{"compound": "hexafluoroacetylacetone (enol) adsorbed on fluorinated monoclinic HfO2(-111), with 18.3 F per nm²", "system": "adsorbed without dissociation, 0.76/nm²", "method": "r²SCAN+rVV10", "remark": "not checked against measurements; the surface is metastable, as it has a lower form; a bond of the surface opens", "adsorbate binding energy E_b (more negative = stronger binding) [eV]": -0.98}
{"compound": "α-quartz silica", "system": "pair made of a missing O atom and Si-site Al, charge +1, atom: Al with 3 O at 1.65 to 1.68 Å, part of the defect", "method": "r²SCAN ΔSCF", "remark": "such values missed their lab check, which had only other elements; an unsure alignment", "Al 2p BE shift referenced to the aluminum-on-silicon defect with charge -1 [eV]": 3.14, "Al 2p initial-state CLS vs. Al_Si (q = -1) [eV]": 2.99}
{"compound": "Cu2O", "space_group": "Pn-3m", "system": "Zn on Cu's site, in its lowest form at each charge", "method": "r²SCAN", "remark": "the supercell may bias an open shell's anisotropy; not checked against measurements", "minimum dE_f/dε over defect orientations for biaxial tensile strain in the (001) plane, charge state 0 [meV/%]": -23, "largest (most positive or least negative) strain derivative of the formation energy among defect orientations, (001) biaxial tension, q = 0 [meV/%]": 7, "strain derivative of the defect formation energy for uniaxial stress along [110] (tensile strain positive), charge state 0, minimum over defect orientations [meV/%]": -14, "strain derivative of the defect formation energy for uniaxial stress along [110] (tensile strain positive), charge state 0, maximum over defect orientations [meV/%]": 5}
{"compound": "CH₃Cl adsorbed on the Si-terminated C54 TiSi₂(111) surface", "method": "r²SCAN+rVV10//rev-vdW-DF2", "remark": "the same calculation in rev-vdW-DF2 missed its lab check", "adsorption energy ΔE_ads (exothermic negative) [eV]": -0.34, "reaction energy to form it from the gases CH₄, HCl and H₂ [eV]": 0.60}
{"compound": "individual Ti atom on a free-standing 1H-WSe₂ membrane with a hole of one W atom and the six Se atoms bonded to it", "system": "where the adatom comes to rest", "method": "r²SCAN+rVV10", "remark": "this method missed its lab check", "vertical distance from the sheet midplane [Å]": 0.51}
{"compound": "gaseous SiH2ClBr⁺", "system": "doublet, cation of: bromochlorosilane", "method": "ωB97X-D3(BJ)", "net atomic charge of silicon in the Hirshfeld scheme [e]": 0.51, "q_Hirshfeld per H atom [e]": 0.00, "net atomic charge of chlorine in the Hirshfeld scheme [e]": 0.14, "net atomic charge of bromine in the Hirshfeld scheme [e]": 0.35, "Hirshfeld spin density on Si": 0.01, "Hirshfeld spin on each H": 0.00}
{"compound": "monolayer MoS2, with one top S in 16 missing", "system": "etch step HBr(g) → Br (on 1 Mo) + H (on 2 Mo) (HBr splitting its H-Br bond, starting over Mo and S), 1.40 nm^2 surface supercell", "method": "r²SCAN+rVV10", "remark": "not checked against measurements", "E_a from the adsorbed state [eV]": 0.54, "energy of the transition state relative to the isolated reactants [eV]": 0.27, "E_a,rev [eV]": 0.47, "max_(i<j) (E_j − E_i) along the reaction path [eV]": 0.54}
{"compound": "a-InGaZnO₄ (cooling rate 270 K/ps)", "system": "O atom (bonded to 1 In and 3 Zn; 2.89 Å from the defect) at an O vacancy (charge 0; the missing O was bonded to 2 In and 2 Zn; nearest metals In at 1.4 Å, Zn at 2.0 Å, Zn at 2.0 Å, Zn at 3.3 Å and Ga at 3.3 Å)", "method": "r²SCAN", "remark": "not checked against measurements; a learned potential made the glass; the structure isn't a minimum in HSE06; includes a lasting rearrangement of the glass; with the core hole its sign may differ", "initial-state O 1s core-level shift (CLS) from the mean O binding energy in the defect-free film [eV]": -0.24, "defect-induced initial-state shift in the O 1s binding energy of the same atom [eV]": 0.05}
{"compound": "one Al atom on free-standing graphene with a six-atom hole (one ring) whose 6 rim atoms are replaced by O", "method": "rev-vdW-DF2 on r²SCAN+rVV10 geometries", "remark": "the same calculation in r2SCAN+rVV10 missed its lab check", "maximum binding energy over all sites, relative to the free atom (positive = bound) [eV]": 1.13, "energy of the lowest-energy site referenced to the adatom on the pristine sheet [eV]": 0.01}
{"compound": "reaction Ir(EtCp)(cod)(g) + Al(CH3CH(CH2)CH3)3(g) → IrAl(s) + cyclo[C(CCH2)CHCHCHCH](g) + 1/2 CH2CHCCH(g) + 6 CH3CCH(g) + 8 H2(g)", "system": "cod: 1,5-cyclooctadiene", "method": "r²SCAN+rVV10//rev-vdW-DF2", "remark": "this method missed its lab check, putting depositions too far uphill", "ΔE_elec of reaction [eV]": 19.00, "Gibbs reaction energy at 200 °C, all gases at 1 bar each [eV]": 6.78, "Gibbs reaction energy at 300 °C, all gases at 1 bar each [eV]": 4.71, "Gibbs reaction energy at 400 °C, all gases at 1 bar each [eV]": 2.63}
{"compound": "alpha-gallium nitride", "system": "N-on-Ga antisite, charge +3, spin 1/2, about Cs symmetry, nucleus: N with 3 Ga at 1.92 to 1.95 Å, with the most spin", "method": "HSE", "a_iso(¹⁴N) [MHz]": 31.9, "b(¹⁴N) in A∥ = a + 2b [MHz]": 39.0, "¹⁴N quadrupole coupling constant e²qQ/h [MHz]": 4.55, "electric field gradient asymmetry parameter": 0.03, "net unpaired spin inside the atomic Voronoi polyhedron [electrons]": 0.864, "PAW-sphere s spin population of the atom [electrons]": 0.022}
{"compound": "bond scission of adsorbed CHCHCHCHC(CH)O that gives CHCHCHCHC(C)O* and H* on iridium (211)", "method": "r²SCAN+rVV10//rev-vdW-DF2", "remark": "the same calculation in rev-vdW-DF2 missed its lab check", "activation energy from the adsorbed reactant [eV]": 1.07}
{"compound": "gaseous C2F3", "system": "name: trifluorovinyl radical", "method": "r²SCAN-D4//ωB97X-D3(BJ)", "remark": "a ground state's spin is unsure", "adiabatic ionization energy [eV]": 9.71}
{"compound": "magnesium at the coincidence-lattice interface of molybdenum (110) with the (0001) face of β-phase Si₃N₄", "system": "solute coverage 1 atom per 1.05 nm², 15:2 coincidence cell, 19.5° rotation, Si₃N₄ strained 3.6% and 1.5%", "method": "RPBE", "remark": "the same calculation in r2SCAN missed its lab check; an idealized interface, with no sites tried inside the Si3N4; the fracture surfaces are metastable", "Δ(2γ_int) per solute atom in the Rice-Wang model, solute on the Mo fracture surface (negative = embrittling) [eV]": -0.07}
{"compound": "InCl₂ + AsH₃ dissociation channel of the isolated InCl₂(AsH₃) molecule", "method": "PBE0-D3(BJ)//ωB97X-D3(BJ)", "remark": "not checked against measurements", "bond dissociation energy at 0 K [eV]": 0.38}
{"compound": "amorphous Al₂O₃ film surface with an areal OH density of 7.2/nm²", "system": "reaction benzotriazole → C6H4N3* + H* (by N-H scission), 1.11 nm² slab cell, gas phase at 10 Pa", "method": "transition-state theory on optB88-vdW//r²SCAN+rVV10", "remark": "r2SCAN+rVV10 missed its lab check on sticking probabilities; a higher saddle may lie on the way; includes a surface proton's move; one patch of a glass that a learned potential made; other bonds change too; the product can fall back, so it assumes a further step that takes 1 s; the slab has a lower form; with estimated vibrations", "log10 of the net turnover frequency in s⁻¹ at 150 °C, neglecting competing reactions": -6.9, "log10 of the net turnover frequency in s⁻¹ at 250 °C, neglecting competing reactions": -6.2, "log10 of the net turnover frequency in s⁻¹ at 350 °C, neglecting competing reactions": -7.5, "log10 of the net turnover frequency in s⁻¹ at 450 °C, neglecting competing reactions": -8.5}